Relaxed structures from a DFT study of a Si vacancy near the interface of HfO2 on Si(001)

They can include metastable forms and reference structures, such as a clean host or a free molecule. Learned potentials proposed many of the starting structures, and made any amorphous part.

A periodic cell (H8Hf78O180Si207, charge +2), relaxed in HSE06:
473
Lattice="10.8885 10.8885 0 -10.8885 10.8885 0 -0.3885 -0.5417 31.6355" pbc="T T T"
O -4.341 9.664 0.071
O 1.398 9.358 0.176
O 7.293 9.967 0.162
O 1.206 4.13 0.322
O 1.246 15.092 0.308
Si -3.215 8.451 0.444
Si 0.224 10.477 0.412
Si 6.056 11.116 0.431
Si 0.304 20.992 0.455
Si 2.413 3.049 0.561
Si -5.402 10.852 0.55
Si 2.42 13.958 0.563
Si -0.023 5.169 0.651
Si 2.416 8.204 0.746
O 4.702 10.256 0.685
Si -0.002 16.095 0.658
Si 2.144 19.457 0.736
Si -4.94 4.932 0.765
Si -3.365 14.187 0.821
Si -4.868 16.094 0.758
Si 7.634 14.113 0.919
O -1.064 20.227 1.043
Si 8.219 9.302 1.409
Si 1.181 1.233 1.694
Si -1.505 9.518 1.732
Si 1.272 12.211 1.708
Si 4.061 4.194 1.886
Si -4.164 6.823 1.909
Si 3.956 9.457 1.934
Si -6.97 9.61 1.859
Si 4.037 14.989 1.911
Si 1.2 17.697 1.931
Si 1.127 6.743 1.96
Si 7.009 7.087 1.969
Si -4.249 12.336 1.963
Si -1.505 14.965 2.013
Si -1.497 4.119 2.087
Si 6.728 12.387 2.192
Si -0.118 2.592 3.2
Si -5.609 8.176 3.195
Si -0.224 8.174 3.23
Si -2.794 10.923 3.168
Si 2.605 10.923 3.21
Si -8.282 10.99 3.218
Si -0.101 13.507 3.195
Si 2.605 5.447 3.257
Si 5.359 8.149 3.29
Si 7.981 10.788 3.31
Si -5.627 13.655 3.317
Si 2.662 16.357 3.257
Si -2.81 5.556 3.377
Si 5.215 13.637 3.408
Si -2.767 16.424 3.354
Si 0.111 18.807 3.624
Si 1.2 9.542 4.54
Si -4.204 9.556 4.515
Si 1.248 14.948 4.537
Si 1.241 4.018 4.555
Si -4.221 4.126 4.645
Si -6.923 6.838 4.626
Si 3.938 6.809 4.62
Si -9.613 9.633 4.64
Si 9.433 12.143 4.59
Si -1.47 12.225 4.602
Si -4.217 15.025 4.62
Si -1.475 6.871 4.718
Si 6.605 9.537 4.703
Si 3.883 12.239 4.69
Si -6.968 12.297 4.662
Si -1.519 17.711 4.814
Si -2.852 2.676 5.919
Si -0.1 5.414 5.94
Si 2.554 8.182 5.934
Si -5.559 10.893 5.92
Si -2.848 13.614 5.931
Si -0.137 -0.008 6.037
Si 2.564 2.743 6.01
Si -5.581 5.469 6.005
Si 5.294 5.46 5.992
Si -8.293 8.158 5.988
Si -2.89 8.231 5.975
Si -0.137 10.871 5.963
Si 5.262 10.896 6.036
Si 2.547 13.63 6.001
Si -0.052 16.289 5.999
Si 7.988 8.225 6.071
Si -1.491 4.058 7.272
Si -4.222 6.846 7.327
Si 1.232 6.788 7.316
Si -6.922 9.55 7.304
Si -1.514 9.545 7.341
Si 3.898 9.513 7.333
Si -4.216 12.253 7.305
Si 1.189 12.252 7.324
Si 6.666 12.255 7.337
Si -1.496 14.958 7.308
Si 3.933 14.985 7.346
Si 1.217 1.376 7.355
Si 3.938 4.094 7.355
Si 6.641 6.816 7.36
Si 9.387 9.538 7.401
Si 1.246 17.688 7.366
Si -2.848 5.443 8.621
Si -0.155 2.734 8.683
Si 2.579 5.45 8.716
Si -0.159 8.146 8.668
Si -5.601 8.17 8.683
Si 5.263 8.165 8.695
Si -8.299 10.886 8.66
Si -2.873 10.898 8.699
Si 2.553 10.889 8.663
Si 8.007 10.901 8.729
Si -5.583 13.597 8.681
Si -0.153 13.609 8.684
Si 5.299 13.611 8.694
Si -2.852 16.333 8.652
Si 2.594 16.329 8.737
Si -0.146 19.035 8.715
Si -1.503 1.386 10.049
Si -4.207 4.115 9.996
Si -1.51 6.771 10.027
Si -9.645 9.524 10.02
Si -4.259 9.527 10.045
Si 1.212 9.519 10.008
Si -6.969 12.236 10.032
Si 3.906 12.234 10.025
Si -1.512 12.266 10.042
Si -4.208 14.984 10
Si 1.202 4.075 10.058
Si -6.925 6.809 10.07
Si 3.946 6.799 10.072
Si 6.616 9.519 10.053
Si 1.202 14.953 10.061
Si -1.515 17.661 10.052
Si -0.115 0.011 11.358
Si 2.559 2.694 11.407
Si -2.855 2.781 11.369
Si -5.563 5.418 11.402
Si -0.151 5.434 11.424
Si 5.319 5.409 11.394
Si -2.924 8.101 11.365
Si 7.957 8.106 11.377
Si -8.308 8.169 11.396
Si 2.567 8.173 11.384
Si -5.64 10.877 11.402
Si -0.123 10.897 11.357
Si 5.239 10.88 11.402
Si 2.562 13.58 11.413
Si -2.858 13.656 11.37
Si -0.152 16.312 11.424
Si -1.525 9.506 12.592
Si 9.364 9.51 12.593
Si -4.292 12.335 12.644
Si 6.592 12.345 12.635
Si 3.954 4.042 12.732
Si 1.258 6.786 12.74
Si 3.954 14.933 12.736
Si 1.256 17.663 12.735
Si 1.21 1.341 12.802
Si -1.51 4.086 12.811
Si -4.243 6.748 12.817
Si 6.636 6.741 12.814
Si -6.987 9.51 12.799
Si 3.89 9.506 12.793
Si 1.206 12.228 12.8
Si -1.512 14.963 12.802
Si -2.894 10.94 13.813
Si 7.985 10.945 13.806
Si -0.193 19.041 13.949
Si -0.186 8.167 13.956
Si 2.659 5.415 14.101
Si -5.659 8.1 14.139
Si 5.22 8.092 14.136
Si -5.608 13.595 14.144
Si 5.293 13.608 14.148
Si 2.648 16.3 14.105
Si -0.119 2.736 14.171
Si -2.884 5.387 14.224
Si -8.334 10.872 14.196
Si 2.56 10.879 14.194
Si -0.12 13.63 14.168
Si -2.887 16.265 14.208
Si 6.667 9.604 15.143
Si -4.203 9.601 15.152
Si -1.66 1.343 15.288
Si -1.642 12.229 15.287
Si -1.406 6.788 15.402
Si -9.76 9.421 15.406
Si 1.135 9.441 15.413
Si -1.419 17.662 15.396
Si 1.321 4.093 15.515
Si 1.306 14.978 15.526
Si -4.289 4.052 15.632
Si -6.964 6.739 15.614
Si 3.932 6.731 15.634
Si -6.912 12.198 15.564
Si 3.981 12.208 15.555
Si -4.284 14.921 15.611
Si 8.093 8.339 16.405
Si -2.755 8.368 16.426
Si -0.533 10.639 16.538
Si 10.32 10.599 16.499
Si 1.985 7.631 16.63
Si 1.985 18.511 16.638
Si 0.345 5.874 16.69
Si -5.327 10.873 16.749
Si 0.33 16.762 16.706
Si 5.551 10.875 16.754
Si -3.203 13.18 16.777
Si 7.676 13.186 16.79
Si 2.928 2.966 16.891
Si 2.924 13.854 16.886
Si 5.147 5.21 17.106
Si 5.117 16.132 17.105
O -1.691 9.529 17.177
O 9.175 9.48 17.158
O 6.974 7.671 17.337
O -4.24 11.992 17.32
O 6.647 11.985 17.311
O -3.861 7.689 17.355
O 3.99 14.963 17.519
O 4.041 4.025 17.58
O -0.287 0.401 17.971
H -2.487 2.811 17.974
H 2.157 8.069 18.031
O -5.885 9.894 17.968
O 4.996 9.902 17.987
O -0.271 11.359 18
H -2.502 13.718 17.968
H 2.187 18.944 18.038
O -0.011 5.408 18.195
O -0.063 16.321 18.213
O 2.423 13.142 18.273
O -8.489 13.187 18.294
O 5.733 5.771 18.546
O -5.229 5.868 18.521
Hf -4.918 7.998 19.032
Hf 5.951 7.95 19.038
Hf 9.263 10.165 19.232
Hf -1.649 10.257 19.245
Hf 0.985 1.358 19.407
O -3.178 9.024 19.428
O 7.701 8.965 19.421
O 3.84 7.825 19.544
O -9.222 10.259 19.501
O 1.666 10.295 19.491
Hf 1.037 12.299 19.462
O -7.002 7.866 19.598
Hf -7.224 9.959 19.683
Hf 3.627 9.954 19.684
O 5.96 14.193 19.697
O -0.336 2.796 19.752
O -2.302 6.169 19.808
O -0.257 13.751 19.817
O -2.391 17.026 19.831
Hf -0.811 4.83 19.904
O 8.1 11.693 19.855
O -2.79 11.787 19.882
Hf -0.81 15.733 19.938
O -6.541 11.899 19.974
O -4.928 13.894 19.987
O 4.503 11.845 20.114
O -0.762 8.758 20.191
Hf -6.946 13.99 20.153
O -0.754 19.56 20.222
Hf 4.099 14.029 20.267
O 2.441 4.484 20.409
Hf -4.071 4.985 20.449
Hf -4.109 15.787 20.433
O 2.56 15.363 20.517
O -2.405 3.765 20.636
O 5.414 9.487 20.587
O -5.437 9.67 20.635
O -2.401 14.642 20.619
O -0.402 0.325 20.714
O -4.361 7.138 20.754
O -0.388 11.27 20.764
Hf -4.621 11.67 20.797
O 6.482 7.183 20.878
Hf 6.369 11.331 20.853
O 4.764 5.014 21.006
Hf 3.16 6.465 20.997
O -8.826 12.801 21.029
Hf -2.47 7.862 21.115
O 2.211 12.834 21.055
Hf -2.439 18.662 21.136
O 4.836 15.939 21.175
Hf 3.348 17.462 21.154
Hf -1.71 1.981 21.295
Hf -10.037 9.53 21.422
Hf 0.8 9.543 21.434
Hf -1.707 12.881 21.37
O 0.317 5.228 21.477
O 1.432 7.599 21.508
O 0.356 16.142 21.486
O -7.981 10.044 21.608
O 2.877 10.086 21.613
O 1.506 18.488 21.598
O 7.563 9.801 21.864
O -3.355 9.981 21.908
O 7.228 12.732 22.081
Hf 1.595 3.72 22.217
O -3.61 12.818 22.161
O -6.866 13.715 22.201
Hf 1.614 14.646 22.224
O 4.201 7.451 22.303
O 4.392 13.602 22.292
O -1.818 6.293 22.358
O -6.515 7.651 22.352
O -1.765 17.142 22.399
O -0.28 2.765 22.519
O -3.993 4.848 22.54
O -0.227 13.671 22.541
O -4.037 15.797 22.466
Hf 5.646 8.671 22.555
O -0.868 8.646 22.671
O 5.371 10.959 22.729
O -5.662 11.324 22.66
Hf -7.697 11.727 22.694
Hf 3.38 11.744 22.699
O -0.785 19.541 22.745
Hf -5.226 9.082 22.772
O 2.938 5.307 22.856
Hf 0.082 6.705 22.94
O 3.039 16.21 22.949
Hf 0.149 17.591 22.994
O -3.489 7.997 23.226
O 9.215 11.549 23.243
Hf -5.931 15.363 23.174
O 7.458 7.913 23.298
O 0.815 10.416 23.326
O -9.889 10.526 23.255
Hf 5.032 15.365 23.308
O -1.707 11.679 23.39
O 1.975 2.178 23.617
Hf 8.617 9.684 23.649
O 2.053 13.025 23.57
Hf -2.294 9.762 23.685
Hf 0.147 1.417 24.041
O 0.777 4.982 23.992
Hf -3.11 6.056 23.958
Hf 0.221 12.289 24.04
Hf 6.719 12.439 24.003
O 0.831 15.871 24.024
Hf -3.097 16.815 24.006
Hf -4.135 12.376 24.076
O 1.563 7.628 24.272
O 3.153 10.441 24.309
O 5.655 6.005 24.431
O -7.612 10.576 24.439
O -4.893 14.147 24.366
O 1.589 18.523 24.361
O -5.21 6.014 24.487
O -4.243 10.351 24.47
O 5.112 8.603 24.593
O 6.241 14.214 24.679
O -0.988 6.69 24.796
O -5.924 8.55 24.777
O -1.025 17.475 24.82
Hf 2.545 5.893 24.85
O 6.828 10.621 24.889
O 4.757 12.295 24.932
O 3.628 4.169 25.031
Hf 2.608 16.748 24.952
O -2.342 4.516 25.106
Hf 1.537 9.485 25.145
O 3.701 15.018 25.092
Hf -9.254 9.534 25.176
O -2.379 15.249 25.178
O 0.233 2.815 25.489
O 8.273 12.623 25.504
O 0.216 13.685 25.485
O 8.928 9.493 25.619
Hf 4.732 10.361 25.557
O -5.822 12.239 25.561
Hf -0.426 4.744 25.716
O -2.013 9.588 25.668
O -10.194 11.231 25.738
Hf -0.414 15.61 25.731
O 0.742 11.254 25.779
O -2.951 12.388 25.765
O -3.294 7.002 25.864
Hf -6.095 10.261 25.851
O -3.339 17.804 25.904
Hf 5.574 7.237 26.033
Hf -5.263 7.206 26.152
O 1.349 5.561 26.447
O 3.613 6.714 26.419
Hf 4.418 13.705 26.436
Hf -6.576 13.865 26.421
O -7.292 6.754 26.503
Hf -1.522 7.728 26.543
O 3.109 9.3 26.52
O 1.374 16.415 26.516
Hf -3.289 3.459 26.584
Hf -1.541 18.53 26.562
O -7.847 9.435 26.701
Hf 7.963 11 26.715
O 0.256 19.526 26.736
O 0.345 8.633 26.768
Hf -3.165 14.192 26.846
O 6.11 9.175 26.905
O -5.037 15.124 26.872
O 5.729 15.251 26.894
O -4.702 9.184 27.055
O -1.245 3.348 27.248
O 6.494 12.666 27.187
Hf 0.371 1.789 27.291
O 2.447 2.67 27.34
Hf -2.909 10.767 27.273
Hf 0.47 12.699 27.302
O 2.447 13.601 27.32
O -1.164 14.216 27.326
O 4.22 11.433 27.42
O -1.043 5.945 27.473
O -1 16.785 27.475
O -1.147 0.41 27.694
O -6.455 11.223 27.919
O -1.074 11.338 27.857
Hf 2.179 6.527 28.024
O -3.796 12.618 28.012
Hf 2.229 17.447 28.086
O -4.869 6.771 28.205
O -1.997 8.886 28.191
O 5.944 6.923 28.277
O 8.731 8.606 28.295
Hf 3.045 9.901 28.374
O 1.438 11.057 28.449
O -9.553 11.05 28.48
O -3.176 4.246 28.608
Hf -7.854 9.881 28.645
Hf -0.147 20.556 28.564
O 3.569 5.268 28.707
Hf -0.136 9.709 28.663
O 7.208 10.774 28.66
O 4.661 13.79 28.735
O -3.144 15.287 28.684
Hf 6.623 8.802 28.767
O -6.191 13.868 28.775
O 3.589 16.174 28.813
Hf -5.14 4.871 28.889
O 1.854 8.366 28.904
Hf 5.531 11.898 28.919
Hf -5.136 15.827 28.861
O 1.634 19.272 28.885
O 0.405 2.903 29.03
Hf -0.964 4.526 28.958
Hf -0.827 15.429 29.016
O 1.077 5.275 29.117
O -3.942 10.476 29.131
O 0.478 13.785 29.078
Hf 2.381 3.562 29.156
Hf -4.535 8.527 29.223
Hf 2.467 14.439 29.167
O 1.115 16.171 29.171
O 4.851 9.694 29.281
Hf -5.293 12.056 29.253
O -6.484 8.677 29.407
O -3.389 7.453 30.544
O -0.605 10.206 30.515
O -0.373 20.699 30.527
O 2.714 13.233 30.739
O -8.2 13.268 30.721
O -5.437 4.763 30.834
O -6.207 11.137 30.838
O -5.368 15.899 30.813
O -1.153 4.971 30.892
O 5.512 11.638 30.879
O -1.132 15.962 30.918
H -3.517 13.308 30.992
H 2.197 18.341 31.079
H 2.71 7.005 31.229
H 7.663 13.166 31.18

A periodic cell (H8Hf78O180Si207, charge +1, net moment 1 μB), relaxed in HSE06:
473
Lattice="10.8885 10.8885 0 -10.8885 10.8885 0 -0.3885 -0.5417 31.6355" pbc="T T T"
O -4.373 9.641 0.035
O 7.216 9.951 0.113
O 1.37 9.347 0.174
O 1.196 4.125 0.313
O 1.231 15.101 0.306
Si -3.233 8.442 0.443
Si 0.211 10.48 0.419
Si 6.006 11.114 0.42
Si 0.29 21.012 0.423
Si -5.455 10.819 0.521
Si 2.4 3.042 0.566
Si 2.407 13.974 0.567
Si -0.035 5.16 0.653
Si 2.392 8.198 0.75
O 4.64 10.273 0.676
Si -0.005 16.123 0.666
Si 2.092 19.434 0.733
Si -3.388 14.181 0.811
Si 5.928 15.815 0.768
Si -4.881 16.095 0.763
O -1.147 20.284 0.828
Si 7.609 14.101 0.917
Si 8.195 9.303 1.349
Si 1.169 1.225 1.699
Si -1.527 9.519 1.729
Si 1.258 12.217 1.707
Si 4.048 4.19 1.888
Si -4.184 6.819 1.91
Si 3.929 9.456 1.935
Si -7.016 9.593 1.852
Si -4.288 12.319 1.928
Si 4.012 15.002 1.925
Si 1.109 6.734 1.964
Si 7.009 7.085 1.96
Si -1.524 14.973 1.998
Si 1.129 17.725 1.979
Si -1.515 4.106 2.08
Si 6.711 12.367 2.185
Si -0.131 2.587 3.199
Si -5.638 8.169 3.191
Si -0.243 8.171 3.227
Si -2.826 10.923 3.156
Si 2.586 10.923 3.213
Si -8.321 10.964 3.235
Si -0.12 13.515 3.188
Si 2.619 16.381 3.24
Si 2.594 5.443 3.259
Si 5.353 8.149 3.275
Si 7.991 10.768 3.273
Si -5.644 13.638 3.312
Si -2.824 5.548 3.371
Si 5.202 13.63 3.395
Si -2.773 16.429 3.366
Si -0.12 18.971 3.48
Si -4.226 9.55 4.507
Si 1.183 9.538 4.538
Si 1.231 14.955 4.537
Si 1.231 4.01 4.555
Si -4.234 4.115 4.64
Si -6.95 6.833 4.627
Si 3.934 6.807 4.612
Si -9.638 9.564 4.633
Si 9.427 12.122 4.579
Si -1.491 12.225 4.588
Si -4.227 15.014 4.606
Si -1.49 6.863 4.714
Si 6.619 9.522 4.686
Si 3.876 12.234 4.689
Si -6.986 12.277 4.653
Si -1.487 17.692 4.815
Si -0.11 5.408 5.936
Si 2.546 8.177 5.926
Si -5.574 10.884 5.923
Si -2.857 13.612 5.931
Si 8.031 13.55 5.906
Si -0.13 -0.029 6.016
Si 2.555 2.73 6.005
Si 5.287 5.45 5.984
Si -5.597 5.463 5.994
Si -8.3 8.176 5.987
Si -2.906 8.225 5.967
Si -0.157 10.869 5.954
Si 5.267 10.883 6.016
Si 2.533 13.628 5.99
Si -0.081 16.276 6.009
Si 7.99 8.19 6.051
Si 1.206 1.36 7.345
Si -1.499 4.045 7.264
Si 3.929 4.086 7.347
Si -4.234 6.836 7.32
Si 1.225 6.782 7.31
Si -6.922 9.531 7.31
Si -1.527 9.539 7.334
Si 3.899 9.507 7.321
Si -4.224 12.246 7.298
Si 1.178 12.246 7.316
Si 6.661 12.245 7.329
Si -1.495 14.939 7.318
Si 3.923 14.978 7.34
Si 6.635 6.806 7.353
Si 9.379 9.526 7.38
Si 1.242 17.681 7.352
Si -2.855 5.435 8.612
Si -2.858 16.322 8.647
Si -0.159 2.724 8.676
Si 2.572 5.443 8.71
Si -0.166 8.142 8.661
Si -5.599 8.165 8.688
Si 5.257 8.154 8.688
Si -8.302 10.878 8.654
Si -2.881 10.892 8.697
Si 2.549 10.882 8.65
Si 8.006 10.888 8.716
Si -5.59 13.592 8.676
Si -0.162 13.591 8.692
Si 5.293 13.604 8.684
Si 2.585 16.327 8.728
Si -0.152 19.028 8.702
Si -1.509 1.377 10.04
Si -4.213 4.107 9.99
Si -1.515 6.763 10.02
Si -9.653 9.516 10.012
Si -4.258 9.518 10.048
Si 1.209 9.513 10.001
Si 6.612 9.511 10.044
Si -6.975 12.23 10.027
Si 3.9 12.227 10.017
Si -1.515 12.25 10.047
Si -4.214 14.978 9.997
Si -1.52 17.655 10.042
Si 1.196 4.067 10.053
Si -6.929 6.8 10.066
Si 3.94 6.792 10.068
Si 1.198 14.945 10.055
Si -0.118 0.005 11.352
Si 2.556 2.689 11.403
Si -2.858 2.774 11.362
Si -5.566 5.412 11.399
Si -0.155 5.428 11.419
Si 5.315 5.403 11.391
Si -2.922 8.095 11.365
Si 7.955 8.1 11.37
Si -8.312 8.164 11.389
Si 2.563 8.167 11.38
Si -5.643 10.873 11.398
Si -0.125 10.885 11.359
Si 5.235 10.874 11.394
Si -2.862 13.649 11.367
Si 2.559 13.574 11.408
Si -0.157 16.307 11.416
Si -1.523 9.496 12.595
Si 9.361 9.504 12.588
Si -4.294 12.329 12.643
Si 6.589 12.339 12.63
Si 3.95 4.036 12.73
Si 1.255 6.781 12.737
Si 3.951 14.927 12.733
Si 1.252 17.658 12.73
Si 1.206 1.336 12.797
Si -1.513 4.081 12.806
Si -4.245 6.741 12.814
Si 6.634 6.737 12.809
Si -6.99 9.504 12.794
Si 3.888 9.501 12.789
Si 1.205 12.223 12.797
Si -1.514 14.959 12.798
Si -2.894 10.934 13.811
Si 7.983 10.94 13.802
Si -0.195 19.038 13.945
Si -0.185 8.161 13.96
Si 2.658 5.411 14.099
Si -5.66 8.096 14.135
Si 5.219 8.088 14.133
Si -5.61 13.592 14.143
Si 5.292 13.603 14.145
Si 2.646 16.296 14.101
Si -0.12 2.733 14.168
Si -2.885 5.382 14.222
Si -8.335 10.869 14.193
Si 2.559 10.875 14.192
Si -0.121 13.627 14.164
Si -2.888 16.262 14.204
Si 6.666 9.601 15.142
Si -4.202 9.596 15.151
Si -1.661 1.339 15.284
Si -1.641 12.224 15.284
Si -1.407 6.783 15.404
Si -9.762 9.418 15.403
Si 1.137 9.438 15.415
Si -1.42 17.659 15.395
Si 1.321 4.09 15.515
Si 1.305 14.975 15.524
Si -4.291 4.049 15.63
Si -6.965 6.736 15.61
Si 3.931 6.728 15.632
Si -6.913 12.195 15.563
Si 3.98 12.205 15.555
Si -4.285 14.919 15.609
Si 8.095 8.339 16.405
Si -2.751 8.367 16.427
Si -0.531 10.639 16.539
Si 10.322 10.599 16.498
Si 1.987 7.627 16.631
Si 1.985 18.509 16.635
Si 0.346 5.871 16.691
Si -5.325 10.872 16.747
Si 0.33 16.761 16.704
Si 5.552 10.874 16.754
Si -3.202 13.178 16.773
Si 7.676 13.184 16.787
Si 2.93 2.966 16.89
Si 2.924 13.853 16.884
Si 5.15 5.21 17.106
Si 5.117 16.132 17.104
O -1.689 9.529 17.18
O 9.177 9.481 17.16
O 6.979 7.674 17.343
O -4.237 11.99 17.319
O 6.648 11.984 17.312
O -3.856 7.689 17.358
O 3.99 14.962 17.52
O 4.043 4.024 17.582
O -0.283 0.402 17.971
H -2.486 2.81 17.971
H 2.16 8.061 18.033
O -5.88 9.894 17.969
O 5 9.903 17.991
O -0.268 11.36 18.002
H -2.5 13.715 17.964
H 2.189 18.941 18.036
O -0.008 5.408 18.199
O -0.061 16.323 18.215
O 2.424 13.144 18.275
O -8.489 13.19 18.294
O 5.734 5.773 18.547
O -5.231 5.871 18.52
Hf -4.915 8.002 19.031
Hf 5.954 7.956 19.04
Hf 9.267 10.17 19.233
Hf -1.648 10.262 19.247
Hf 0.987 1.364 19.408
O -3.175 9.03 19.428
O 7.704 8.972 19.425
O 3.845 7.832 19.549
O -9.216 10.266 19.504
O 1.671 10.3 19.496
Hf 1.04 12.304 19.465
O -6.998 7.874 19.602
Hf -7.217 9.967 19.685
Hf 3.632 9.961 19.689
O 5.962 14.198 19.701
O -0.335 2.801 19.751
O -2.298 6.174 19.811
O -0.254 13.757 19.819
O -2.385 17.033 19.837
Hf -0.808 4.837 19.908
O 8.104 11.698 19.856
O -2.786 11.795 19.885
Hf -0.804 15.74 19.942
O -6.535 11.907 19.971
O -4.923 13.9 19.996
O 4.508 11.851 20.114
O -0.76 8.766 20.196
Hf -6.942 13.997 20.157
O -0.751 19.566 20.227
Hf 4.102 14.035 20.271
O 2.447 4.494 20.412
Hf -4.067 4.991 20.45
Hf -4.104 15.795 20.438
O 2.563 15.37 20.521
O -2.402 3.771 20.639
O 5.418 9.493 20.593
O -5.432 9.68 20.638
O -2.396 14.649 20.624
O -0.398 0.331 20.714
O -4.358 7.142 20.752
O -0.384 11.276 20.767
Hf -4.616 11.68 20.8
O 6.487 7.188 20.88
Hf 6.373 11.338 20.855
O 4.77 5.022 21.01
Hf 3.167 6.473 21.002
O -8.821 12.81 21.028
Hf -2.47 7.871 21.119
O 2.214 12.839 21.058
Hf -2.436 18.669 21.141
O 4.84 15.946 21.177
Hf 3.355 17.472 21.161
Hf -1.705 1.986 21.296
Hf -10.029 9.539 21.425
Hf 0.804 9.552 21.439
Hf -1.701 12.887 21.375
O 0.323 5.237 21.479
O 1.438 7.608 21.511
O 0.361 16.15 21.492
O -7.972 10.051 21.609
O 2.883 10.094 21.617
O 1.512 18.496 21.6
O 7.566 9.809 21.869
O -3.347 9.989 21.907
O 7.233 12.738 22.083
Hf 1.602 3.73 22.221
O -3.603 12.824 22.167
O -6.865 13.727 22.204
Hf 1.619 14.656 22.23
O 4.209 7.46 22.308
O 4.394 13.61 22.295
O -1.811 6.303 22.359
O -6.507 7.662 22.357
O -1.76 17.153 22.405
O -0.275 2.774 22.517
O -3.988 4.859 22.54
O -0.221 13.679 22.544
O -4.031 15.809 22.471
Hf 5.651 8.684 22.564
O -0.86 8.656 22.677
O 5.374 10.968 22.731
O -5.659 11.336 22.66
Hf -7.696 11.733 22.7
Hf 3.383 11.751 22.706
Hf -5.222 9.097 22.778
O -0.777 19.553 22.752
O 2.944 5.318 22.86
Hf 0.089 6.715 22.944
O 3.044 16.22 22.953
Hf 0.156 17.601 23
O -3.484 8.006 23.222
O -9.875 10.543 23.249
O 9.221 11.556 23.241
Hf -5.925 15.375 23.181
O 7.463 7.922 23.302
O 0.825 10.429 23.329
Hf 5.038 15.374 23.313
O -1.698 11.687 23.394
O 1.981 2.19 23.619
O 2.059 13.036 23.576
Hf 8.623 9.693 23.655
Hf -2.289 9.772 23.689
Hf 0.152 1.425 24.04
O 0.784 4.993 23.994
Hf -3.104 6.066 23.959
Hf 0.227 12.3 24.047
Hf 6.723 12.447 24.007
O 0.837 15.882 24.031
Hf -3.091 16.825 24.015
Hf -4.13 12.386 24.084
O 1.571 7.64 24.275
O 3.162 10.45 24.316
O 5.663 6.016 24.441
O -7.603 10.586 24.443
O -4.888 14.158 24.366
O 1.601 18.535 24.361
O -5.203 6.025 24.491
O -4.234 10.36 24.464
O 5.119 8.613 24.603
O 6.247 14.224 24.675
O -0.98 6.699 24.798
O -5.917 8.564 24.783
O -1.02 17.485 24.826
Hf 2.553 5.905 24.857
O 6.832 10.628 24.891
O 4.762 12.305 24.937
O 3.635 4.181 25.036
Hf 2.615 16.76 24.959
O -2.338 4.526 25.107
O 3.707 15.03 25.097
Hf -9.243 9.541 25.191
Hf 1.543 9.496 25.151
O -2.374 15.26 25.188
O 0.24 2.826 25.484
O 8.275 12.629 25.503
O 0.221 13.698 25.492
O 8.933 9.504 25.623
Hf 4.74 10.372 25.568
O -5.818 12.25 25.564
Hf -0.422 4.755 25.718
O -2.007 9.6 25.671
O -10.193 11.239 25.73
Hf -0.406 15.624 25.742
O 0.751 11.265 25.784
O -2.95 12.397 25.772
O -3.285 7.019 25.857
Hf -6.094 10.274 25.864
O -3.331 17.817 25.909
Hf 5.584 7.252 26.047
Hf -5.252 7.219 26.155
O 1.354 5.573 26.45
O 3.62 6.725 26.424
Hf 4.421 13.715 26.444
Hf -6.57 13.876 26.429
O -7.281 6.771 26.503
Hf -1.514 7.74 26.546
O 3.114 9.31 26.527
O 1.383 16.436 26.524
Hf -3.282 3.464 26.585
Hf -1.533 18.544 26.57
O -7.839 9.462 26.717
Hf 7.963 11.005 26.725
O 0.269 19.531 26.72
O 0.351 8.644 26.767
O -5.151 4.368 26.895
O 6.126 9.192 26.919
Hf -3.158 14.202 26.859
O -5.032 15.133 26.877
O -4.684 9.2 27.056
O -1.237 3.362 27.243
O 6.498 12.672 27.186
Hf 0.381 1.803 27.287
O 2.455 2.689 27.343
Hf -2.909 10.772 27.282
Hf 0.475 12.712 27.311
O 2.452 13.613 27.324
O -1.158 14.228 27.333
O 4.221 11.445 27.425
O -1.039 5.958 27.475
O -0.996 16.799 27.48
O -1.144 0.433 27.685
O -6.434 11.233 27.922
O -1.07 11.348 27.861
Hf 2.184 6.535 28.03
O -3.793 12.622 28.02
Hf 2.25 17.473 28.096
O -4.837 6.774 28.198
O -1.993 8.895 28.195
O 5.956 6.938 28.288
O 8.742 8.629 28.297
Hf 3.046 9.911 28.382
O -9.53 11.077 28.444
O 1.44 11.069 28.456
Hf -0.123 20.585 28.546
O -3.167 4.247 28.608
O 3.574 5.275 28.707
Hf -0.133 9.722 28.672
Hf -7.83 9.904 28.681
O 7.211 10.79 28.676
O 4.666 13.802 28.733
O -3.143 15.296 28.687
Hf 6.633 8.818 28.795
O -6.184 13.874 28.783
O 3.605 16.189 28.812
Hf -5.129 4.88 28.894
O -9.245 8.413 28.878
O 1.855 8.376 28.907
Hf 5.53 11.91 28.925
Hf -5.131 15.838 28.87
O 0.409 2.913 29.027
Hf -0.961 4.534 28.96
Hf -0.813 15.446 29.027
O 1.081 5.286 29.122
O -3.94 10.482 29.147
O 0.488 13.801 29.081
Hf 2.384 3.57 29.166
Hf -4.528 8.527 29.232
Hf 2.475 14.457 29.173
O 1.129 16.192 29.17
O 4.852 9.7 29.28
Hf -5.284 12.066 29.27
O -6.488 8.625 29.36
O -3.385 7.445 30.543
O -0.611 10.217 30.517
O -0.29 20.787 30.488
O -8.201 13.27 30.724
O 2.709 13.255 30.742
O -5.437 4.762 30.833
O -6.28 11.066 30.78
O -5.381 15.905 30.814
O -1.156 4.973 30.89
O 5.456 11.653 30.879
O -1.134 15.976 30.913
H -3.567 13.303 30.972
H 2.169 18.34 31.073
H 2.689 7.001 31.231
H 7.634 13.168 31.171
